At the HISS level, the (110) surface of MoCo2Al in P4/mmm (9.5 Å film) shows an E_vac − EF of 4.5 eV.